Formula  Symmetry  System  Functional  Remark  Incompressibility [GPa]
Ru2SiGe  P21  -  PET-OMat-S (machine-learned potential)  -  179
MnAl2  P4/mmm  -  PET-OMat-S (machine-learned potential)  -  95
tetragonal cesium copper iodide Cs3Cu2I  #123  at the lattice parameters of Cs3Au2I  DFT-LDA  doubtful: this method may have relaxed the cell to another structure than the given one  17
tetragonal LuMgSn2 intermetallic  #129  -  GGA-PBEsol  -  62
rhombohedral beryllium zinc sulfide BeZn4S5  #160  -  PET-OMat-S (machine-learned potential)  -  73
Cs2RbTl3I6  C2/m  -  PET-OMAD-S (machine-learned potential)  -  14
monoclinic lead cobalt fluoride PbCoF4  #12  -  SevenNet-0 (machine-learned potential)  -  36
rhombohedral cobalt aluminum silicide Co4Al3Si  #146  -  GGA-PBEsol  -  192
tetragonal Nb2FeIr intermetallic  #123  -  GGA-PBEsol  -  233
orthorhombic Al5P2AsSb2  #44  -  r²SCAN  -  71
Na3TaSeTe3  R3m  -  GGA-PBEsol  -  19
tetragonal Mg4In3Cd intermetallic  #123  -  PET-OMat-S (machine-learned potential)  doubtful: it relaxed to a cell whose proportions differ from the given one's by over 8%  40
monoclinic AgGa2S3Br  #8  at the lattice parameters of AgGa2S3I  GGA-PBEsol  -  32
cubic lanthanum indium nitride La6In2N  #225  -  GGA-PBEsol  -  43
hexagonal Y3Rh2NiIn3 intermetallic  #189  -  PET-OMat-S (machine-learned potential)  -  87
rhombohedral scandium indium telluride Sc2InTe  #166  -  GGA-PBEsol  -  66
Al3NP2  P3m1  -  GGA-PBEsol  -  102
TiTaMo5  Fmm2  -  EAM (force field)  -  223
tetragonal SrMgPd2Hg intermetallic  #119  -  r²SCAN  -  68
trigonal francium zirconium hydride Fr2ZrH6  #164  -  GGA-PBEsol  -  14
cubic TiCo4Ir intermetallic  #216  -  r²SCAN  doubtful  226
rhombohedral magnesium gallium nitride Mg2GaN  #166  -  HSE  -  66
tetragonal magnesium cadmium sulfide Mg2Cd3S5  #119  at the lattice parameters of Mg2Cd3Se5  r²SCAN  -  32
SrCaZnP2  Cmc21  -  GGA-PBEsol  -  55